Simulation summary

Crystal, Symmetry, Functional, Remark, Magnetic moment [μB/atom]
Zr3CeC2N2, R-3m, r2SCAN, the magnetic order is undecided, 0.00